DFT results

Task: estimate the HSE06 result for MgTiPd2 (Fm-3m).
Answer: average volume per atom 15.6 Å³/atom

Task: estimate the PET-OMAD-S (machine-learned potential) result for As2Cd (I4_122).
Answer: average volume per atom 24.8 Å³/atom